LaOs2Si2 (space group I4/mmm), (001) top surface, current in that plane and perpendicular to [100], single crystal with fully diffuse surfaces by r2SCAN + a Boltzmann size-effect model (remark: not checked against measurements; its bulk resistivity comes from a calculation that missed its lab check) → resistivity at 295 K for a film thickness of 5 nm 51.1 μΩ cm, resistivity at 295 K for a film thickness of 10 nm 39.7 μΩ cm, resistivity at 295 K for a film thickness of 20 nm 33.2 μΩ cm
the transition state of the gas-phase ligand exchange RhCl(CO)2 + SiH(CH3)3 → RhH(CO)2 + SiCl(CH3)3, singlet path, step 1 of 2 by ωB97X-D3(BJ) → silicon–chlorine distance for the bond that the reaction forms 3.23 Å, Mayer bond index of the Si-Cl bond that the reaction creates 0.03
InGaZnO4 (amorphous, quench rate = 3 K/ps), O atom (bonded to 2 Ga and 1 Zn at 1.84 to 1.95 Å), quenched, defect-free, sample ID 5 by r2SCAN with semicore states (remark: such values missed their lab check; a learned potential made the glass) → C_Q(¹⁷O) 5.86 MHz
a-In–Ga–Zn–O with cation ratio In:Ga:Zn = 4:2:3, O atom (bonded to 3 In and 1 Zn at 2.05 to 2.26 Å), quenched, defect-free, sample ID 1 by HSE06 on r2SCAN geometries (remark: such values missed their lab check; a learned potential made the glass) → C_Q(¹⁷O) -2.56 MHz
HN(CH3)2 on Si-terminated TiSi(210) (b < c < a setting) by optB88-vdW//rev-vdW-DF2 (remark: the same calculation in rev-vdW-DF2 missed its lab check) → adsorption energy ΔE_ads (exothermic negative) -1.47 eV, E_form (ref. CH4(g), NH3(g), H2(g)) 0.41 eV
near-interfacial V_O in an amorphous Al2O3/In3GaZn2O8 bilayer, both layers amorphous, 2.6 Å from interface 1 in a-In3GaZn2O8, coordinated by 3 In and 1 Zn, EF at the a-In3GaZn2O8 VBM, chemical potential referenced to O2 molecules by r2SCAN (remark: one site in one model; not checked against measurements) → E_f (q = 0) 3.55 eV
bare TiN(100) versus amorphous SiO2 with 4.1 OH per nm², initial uptake of bis(ethylbenzene)molybdenum after the inhibitor (dimethylamino)trimethylsilane (100 Pa; a layer with a one-molecule gap in each cell wherever it stays), precursor at 10 Pa by transition-state theory on optB88-vdW//r2SCAN+rVV10 (no better than guessing on published processes) (remark: r2SCAN+rVV10 missed its lab check on sticking probabilities; first steps on ideal surfaces, not a film's selectivity; one patch of a glass that a learned potential made; the slab has a lower form; this approach missed its lab check on selectivity; uptake on SiO2 is rough; uptake on TiN(100) may be too high) → log₁₀ of the uptake-rate ratio of TiN(100) to SiO2 at 250 °C 15.1
SiO2(101) (α-cristobalite, 4.9 NH2/nm²), band of the umbrella of CH3 bonded to N (3 modes per cell) at the reacting site after the step N-H* + Hf(NEtMe)4 → N-Hf(NEtMe)3* + HNEtMe, 1.6 nm² surface cell by r2SCAN+rVV10 (remark: such values missed their lab check in r2SCAN+rVV10; one of several forms of this termination; the product may have lower forms) → position of the band's lowest-lying mode in the harmonic approximation 1428 cm-1, harmonic wavenumber of the highest mode in the band 1438 cm-1